Simulation summary

crystal  symmetry  case  functional  result
CoNi5 (101) surface  P4/mmm, #123  d_slab = 9.5 Å  r2SCAN  work function Φ 4.42 eV
Pd3NiGa4  R3, #146  Zn substitutional on Ga (Zn_{Ga}) (next to 6 Ga, 1 Ni and 6 Pd), 6.25% Zn-doped  r2SCAN  density of states within about 0.4 eV of the Fermi energy 0.341 states/eV per atom